Simulation summary

formula  space group  theory  remark  energy of mixing from Pb2Sn2S3Te and Pb2Sn2Se3Te in the Pmm2 structure [meV/atom]
Pb₂Sn₂Se₂STe  Pmm2, #25  Hartree-Fock  doubtful: it includes the strain energy of another functional's geometry  6.367